Computed values

HI<sub>2</sub>K [I4/mcm]; DFT-r2SCAN; density 3.489 g/cc; average nearest-neighbor distance 2.357 Å; lattice parameter along the a axis 8.045 Å; c 8.647 Å; average distance d<sub>avg</sub> from K to the 8 nearest atoms 3.692 Å
RbCsPtC<sub>2</sub> (rubidium cesium platinum carbide) [P3m1]; DFT-HSE06; density 5.145 g/cc; average nearest-neighbor distance 2.209 Å; lattice parameter along the a axis 5.586 Å; c 5.224 Å; mean bond length between the Cs site and its 12 nearest neighbours 3.622 Å
CaSc<sub>2</sub>AlO (calcium scandium aluminum oxide) [P4/mmm]; DFT-r2SCAN; density 3.139 g/cc; average nearest-neighbor distance 2.424 Å; lattice parameter along the a axis 4.442 Å; c 4.638 Å; mean bond length between the Sc site and its 2 nearest neighbours 2.221 Å
Co-Al compound CoAl<sub>5</sub> [P4/mmm]; DFT-r2SCAN; density 3.716 g/cc; average nearest-neighbor distance 2.604 Å; lattice parameter along the a axis 2.760 Å; c 11.37 Å; mean bond length between the Co site and its 12 nearest neighbours 2.552 Å
B<sub>2</sub>BrClO<sub>6</sub>Sr<sub>4</sub> [P3m1]; DFT-r2SCAN; density 3.907 g/cc; average nearest-neighbor distance 1.966 Å; lattice parameter along the a axis 5.292 Å; c 10.22 Å; d<sub>avg</sub> (Sr site to first-shell neighbours) 2.633 Å
K2PtP2 [Cmcm]; DFT-r2SCAN; density 4.210 g/cc; average nearest-neighbor distance 2.670 Å; lattice parameter along the a axis 6.298 Å; b-axis lattice constant 13.98 Å; c 6.007 Å; d<sub>avg</sub> (K site to first-shell neighbours) 3.540 Å
Co3RhFe2Ga2 [Fmmm]; DFT-r2SCAN; density 9.089 g/cc; average nearest-neighbor distance 2.494 Å; lattice parameter along the a axis 5.856 Å; b-axis lattice constant 8.076 Å; c 8.202 Å; average distance d<sub>avg</sub> from Co to the 8 nearest atoms 2.507 Å
Ge<sub>2</sub>NiPtSi<sub>2</sub> [R-3m]; DFT-r2SCAN; density 8.023 g/cc; average nearest-neighbor distance 2.443 Å; lattice parameter along the a axis 4.054 Å; c 19.86 Å; mean bond length between the Pt site and its 8 nearest neighbours 2.520 Å
Al<sub>2</sub>Te<sub>3</sub> (aluminum telluride) [I4<sub>1</sub>md]; DFT-r2SCAN; density 4.038 g/cc; average nearest-neighbor distance 2.607 Å; lattice parameter along the a axis 7.757 Å; c 11.94 Å; mean bond length between the Al site and its 4 nearest neighbours 2.645 Å [experimental value: Al2Te3 (phase not stated): density = 4.5 g/cm³ (300 K)]
Sc-Pb compound Sc<sub>3</sub>Pb [P6<sub>3</sub>/mmc]; DFT-PBEsol; density 6.245 g/cc; average nearest-neighbor distance 3.156 Å; lattice parameter along the a axis 6.409 Å; c 5.114 Å; mean bond length between the Sc site and its 10 nearest neighbours 3.174 Å
Ba2SrAl2As4 [C2/m]; DFT-r2SCAN; density 4.650 g/cc; average nearest-neighbor distance 2.716 Å; lattice parameter along the a axis 16.40 Å; b-axis lattice constant 4.194 Å; c 7.962 Å; cell angle beta (conventional cell) 111.0 degrees
Hf-Sn compound Hf<sub>2</sub>Sn [I4/mmm]; DFT-r2SCAN; density 12.20 g/cc; average nearest-neighbor distance 3.035 Å; lattice parameter along the a axis 3.658 Å; c 9.678 Å; mean bond length between the Hf site and its 14 nearest neighbours 3.250 Å
Mg<sub>4</sub>ZnHgO<sub>6</sub> (magnesium zinc mercury oxide) [C2/m]; DFT-HSE06; density 6.167 g/cc; average nearest-neighbor distance 2.063 Å; lattice parameter along the a axis 5.321 Å; b-axis lattice constant 9.285 Å; c 5.313 Å; cell angle beta (conventional cell) 109.6 degrees
Mo5Sn [Cmmm]; DFT-r2SCAN; density 10.15 g/cc; average nearest-neighbor distance 2.725 Å; lattice parameter along the a axis 4.469 Å; b-axis lattice constant 13.49 Å; c 3.247 Å; d<sub>avg</sub> (Mo site to first-shell neighbours) 2.920 Å
Ga2Al2PN3 [Pmm2]; DFT-r2SCAN; density 4.304 g/cc; average nearest-neighbor distance 1.973 Å; lattice parameter along the a axis 3.307 Å; b-axis lattice constant 6.758 Å; c 4.598 Å; mean bond length between the N site and its 4 nearest neighbours 1.963 Å
Be<sub>3</sub>CdS<sub>3</sub>Se [Pmm2]; DFT-r2SCAN; density 3.735 g/cc; average nearest-neighbor distance 2.198 Å; lattice parameter along the a axis 3.618 Å; b-axis lattice constant 3.618 Å; c 10.69 Å; mean bond length between the Be site and its 4 nearest neighbours 2.174 Å
Ti2AlN [R3m]; DFT-r2SCAN; density 4.341 g/cc; average nearest-neighbor distance 2.260 Å; lattice parameter along the a axis 2.968 Å; c 20.57 Å; closest interatomic contact involving aluminum 2.824 Å [experimental value: Ti2AlN (hexagonal H phase, P63/mmc): density = 4.3 g/cm³ (calculated from lattice parameters)]
Y-Ni-Au compound Y<sub>3</sub>Ni<sub>2</sub>Au [P4/mmm]; DFT-r2SCAN; density 7.854 g/cc; average nearest-neighbor distance 2.964 Å; lattice parameter along the a axis 3.438 Å; c 10.39 Å; mean bond length between the Au site and its 8 nearest neighbours 3.074 Å
Ca-Zn-Al compound CaZnAl<sub>4</sub> [F-43m]; DFT-r2SCAN; density 3.032 g/cc; average nearest-neighbor distance 2.900 Å; lattice parameter along the a axis 7.761 Å; mean bond length between the Zn site and its 16 nearest neighbours 3.254 Å
GeMg<sub>2</sub>Pt<sub>2</sub>Si<sub>3</sub>Sr<sub>2</sub> [C2]; DFT-r2SCAN; density 6.506 g/cc; average nearest-neighbor distance 2.639 Å; lattice parameter along the a axis 6.018 Å; b-axis lattice constant 10.86 Å; c 6.025 Å; cell angle beta (conventional cell) 91.20 degrees
Cs2SeI4 [I4/mmm]; DFT-HSE06; density 3.732 g/cc; average nearest-neighbor distance 3.146 Å; lattice parameter along the a axis 8.536 Å; c 10.41 Å; mean bond length between the Se site and its 4 nearest neighbours 2.809 Å
BiCa<sub>2</sub>Cd<sub>2</sub>K<sub>4</sub>Sb<sub>3</sub> [Fmm2]; DFT-HSE06; density 4.040 g/cc; average nearest-neighbor distance 3.272 Å; lattice parameter along the a axis 10.02 Å; b-axis lattice constant 10.03 Å; c 16.93 Å; average distance d<sub>avg</sub> from Sb to the 4 nearest atoms 3.067 Å
Mg-Cu-Al-Ga compound Mg<sub>3</sub>Cu<sub>6</sub>Al<sub>2</sub>Ga [C2/m]; DFT-PBEsol; density 5.809 g/cc; average nearest-neighbor distance 2.600 Å; lattice parameter along the a axis 8.615 Å; b-axis lattice constant 5.923 Å; c 6.720 Å; cell angle beta (conventional cell) 105.5 degrees
Se4O9 [R-3]; r2SCAN+D3(BJ); density 4.675 g/cc; average nearest-neighbor distance 1.731 Å; lattice parameter along the a axis 8.985 Å; c 14.02 Å; average distance d<sub>avg</sub> from Se to the 4 nearest atoms 1.882 Å